## Fe1 Mo1 Ta2 (Fm$\bar{3}$m)
DFT-r2SCAN results
net magnetization: 0.00 μ_B/atom

## ordered AuSn$_{0.5}$Ge$_{0.5}$ (Pmmn)
DFT-r2SCAN results
net magnetization: 0.00 μ_B/atom

## LaRuSi3 (Cmmm)
DFT-r2SCAN results
net magnetization: 0.00 μ_B/atom

## K8Ag4InAl3As8 (Pccm)
r2SCAN+rVV10 results
net magnetization: 0.00 μ_B/atom

## As2 Br2 Zn1 (R$\bar{3}$m)
rev-vdW-DF2 results
net magnetization: 0.00 μ_B/atom

## Au1 Co4 Cu3 O8 (P$\bar{6}$m2)
r2SCAN+U results
net magnetization: 0.00 μ_B/atom

## K5Fe8S10 (I4/m)
DFT-r2SCAN results
remark: the magnetic order is undecided
net magnetization: 0.04 μ_B/atom

## Hf1 Se5 (Cmcm)
rev-vdW-DF2 results
net magnetization: 0.00 μ_B/atom

## Rb2Hg2ZnSnSb4 (P21212)
DFT-HSE06 results
net magnetization: 0.00 μ_B/atom

## MgCuSi (P63/mmc)
DFT-r2SCAN results
net magnetization: 0.00 μ_B/atom

## NaV2Te4 (C2/m)
DFT-PBEsol results
net magnetization: 0.00 μ_B/atom

## enstatite (MgSiO$_3$)
DFT-r2SCAN results
net magnetization: 0.00 μ_B/atom